Simulation summary

DFT (r2SCAN) gives the (111) surface of PrO (Fm-3m) (ending in half a plane of Pr over O) a vacuum work function of 3.32 eV.
r2SCAN+U gives the (10-11) surface of 2H-AgCoO2 (P63/mmc) (ending in half a plane of Co over O, from the bulk band edges) an ionisation energy of 5.18 eV.
r2SCAN+U predicts that a monoclinic NiCuO2(11-2) slab (#12) (top layer O, then CuNi) has an energy of the lowest unoccupied surface state below the CBM of 0.53 eV and a mean in-plane tensile surface stress of 3.5 N/m.
DFT (r2SCAN) predicts that a F–F defect pair (F_i–F_i) in wurtzite GaN (#186) has a double acceptor level (2-/1-) above E_v of 1.62 eV.
hybrid DFT (HSE06) predicts that N incorporated on the O sublattice (N_O) in monoclinic YP5O14 (#15) (frac. coords [0.24, 0.24, 0.64], Wyckoff symbol 8f) has an acceptor ionization energy (1-/0) of 2.02 eV and an acceptor level (1-/0) below E_c of 5.48 eV.
r2SCAN+U gives an olivine FePO4(110) slab (#62) (top layer O, then O, P, a half layer of O, Fe, a half layer of O, O, O and P) an occupied surface-state energy referenced to the valence band top of 1.87 eV and a mean in-plane tensile surface stress of -0.9 N/m.
r2SCAN with HSE06 band edges predicts that a H interstitial defect (H_i) in apatite-type V3Ba5O12F (at the chemical potential limit most favorable to the defect) has a formation energy for E_F in the middle of the band gap of 0.93 eV.
hybrid DFT (HSE06) gives a monoclinic C6H6CuN8O4(10-1) slab (#14) (top layer OH, then N, from the bulk band edges) an ionisation energy of 7.30 eV.
DFT (r2SCAN) gives a cubic Cr2Hf(110) slab (#227) (top layer a half layer of Cr, then HfCr) a γ_avg of 2.24 J/m2 and an average of the principal surface stresses (mean of both faces, tension positive) of 0.0 N/m.
DFT (r2SCAN) gives a neutral vacancy on the Ag sublattice (V_Ag) in monoclinic Sn2AuAg6 (#15) (8f site at (0.04, 0.13, 0.46), Ag-rich conditions) a defect formation energy without geometry optimisation of 0.48 eV and a ΔM_net of 0.0 μB.
r2SCAN+rVV10 predicts that rhombohedral AlCuCaSr (#160) has an overall nucleus-to-nucleus thickness of the 2D sheet of 3.80 angstrom, a lattice strain on going from bulk to free-standing monolayer of 1.3 %, an interlayer spacing in the crystal of 7.63 angstrom and a closest atomic contact between neighboring layers of 4.39 angstrom.
DFT (r2SCAN) predicts that a rhombohedral VGaO2(01-12) slab (#166) (top layer O, then GaV) has a mean in-plane tensile surface stress of -0.9 N/m.
DFT (r2SCAN) predicts that a La–Zr defect pair (La_Al–Zr_Al) in corundum (Al2O3) has a minimum computed energy of the pair at 3.85 Å relative to the pair at its shortest separation (total charge +1) of 0.75 eV.
hybrid DFT (HSE06) gives Cl incorporated on the S sublattice (Cl_S) in monoclinic SnPt2S6 (#12) (4i site at (0.33, 0, 0.9)) (remark: further charges may be stable) a donor level (0/1+) above E_v of 1.35 eV and a donor ionization energy (0/1+) of 0.57 eV.
DFT (r2SCAN) gives a cubic Zr3MgN(110) slab (#221) (top layer a half layer of Zr, then MgZrN) a change in distance of the outermost Zr atoms from the slab midplane on relaxation of -0.13 angstrom.
r2SCAN with HSE06 band edges gives a vacancy on the Hg sublattice (V_Hg) in tetragonal HgCuAgSiSe4 (#82) (at the chemical potential limit most favorable to the defect) (remark: further charges may be stable) an E_f(q = -1, E_F = E_VBM) of 1.84 eV and an E_f(q = -2, E_F = E_VBM) of 2.08 eV.
r2SCAN+rVV10 predicts that a monoclinic IrAsS4(100) slab (#12) (top layer S, then S and IrAs, from the bulk band edges) has a conduction band minimum below the vacuum level of 5.66 eV.
r2SCAN+rVV10 predicts that the (100) surface of Ba2BiInSe5 (Cmc21) (ending in half a plane of Ba2BiInSe5 over Ba2BiInSe5) has an occupied surface-state energy referenced to the valence band top of 0.11 eV and a mean in-plane tensile surface stress of 0.2 N/m.
r2SCAN+rVV10 gives a monoclinic ZrSeS2(102) slab (#11) (top layer a half layer of S, then Se, a half layer of S and Zr) a mean in-plane tensile surface stress of 0.3 N/m.
DFT (r2SCAN) predicts that an orthorhombic Hg2Sr(101) slab (#74) (top layer Sr, then 2 Hg) has a change in distance of the outermost Sr atoms from the slab midplane on relaxation of -0.42 angstrom.
DFT (r2SCAN) gives the (101) surface of LiErO2 (I41/amd) (ending in Li over O) (remark: 4f levels left out) an energy of the lowest unoccupied surface state below the CBM of 0.48 eV and a mean in-plane tensile surface stress of 0.5 N/m.
DFT (r2SCAN) gives a trigonal Ti10Si7(10-11) slab (#162) (top layer Ti, then Si) a change in distance of the outermost Ti atoms from the slab midplane on relaxation of -0.23 angstrom.
DFT (r2SCAN) predicts that a tetragonal Ir5NiMg2B2(110) slab (#127) (top layer MgIr2, then B) has a vacuum work function of 4.83 eV.
hybrid DFT (HSE06) predicts that H vacancy in C8H8O2 (P21/c) (site 4e at 0.39 0.67 0.68) has a donor level (0/1+) above E_v of 1.36 eV, a donor ionization energy (0/1+) of 2.33 eV, an acceptor ionization energy (1-/0) of 2.03 eV and an acceptor level (1-/0) below E_c of 1.66 eV.
DFT (r2SCAN) predicts that the (001) surface of Y2Mg (Cmcm) (ending in Y2Mg over Y2Mg) has a mean in-plane tensile surface stress of 0.5 N/m.
DFT (r2SCAN) gives a (10-1)-oriented surface of stoiberite (V2Cu5O10) (top layer O, then O, O, Cu, CuO and O) an energy of the lowest unoccupied surface state below the CBM of 0.25 eV and a mean in-plane tensile surface stress of 0.8 N/m.
DFT (r2SCAN) predicts that triclinic ZrHfO4 (#2) has a convex hull distance ΔE_hull of 0.0 meV atom⁻¹, an atomization energy per atom of 7.67 eV atom⁻¹, a density of 7.92 g/cm³ and a formation energy with SOC of -3.769 eV atom⁻¹.
DFT (r2SCAN) predicts that an epsilon-Ti2N(001) slab (#136) (top layer Ti2N, then Ti2N) has a change in distance of the outermost Ti atoms from the slab midplane on relaxation of -0.11 angstrom and a change in distance of the outermost N atoms from the slab midplane on relaxation of -0.05 angstrom.
DFT (r2SCAN) predicts that a Si–Zr defect pair (Si_Al–Zr_Al) in wurtzite AlN has a double donor level (1+/2+) above E_v of 3.38 eV and a donor level (0/1+) above E_v of 4.11 eV.
r2SCAN+rVV10 predicts that an orthorhombic La2Ba2Se5(201) slab (#64) (top layer La, then BaSe2) has a specific surface energy of 0.73 J/m2.
DFT (r2SCAN) gives the (001) surface of Y2PtS (Cmcm) (ending in Y2PtS over Y2PtS) a change in distance of the outermost Pt atoms from the slab midplane on relaxation of 0.01 angstrom and a change in distance of the outermost S atoms from the slab midplane on relaxation of -0.03 angstrom.
hybrid DFT (HSE06) gives a monoclinic Mn2O4B(10-1) slab (#14) (top layer Mn2O3B, then O, from the bulk band edges) a conduction band minimum below the vacuum level of 3.11 eV.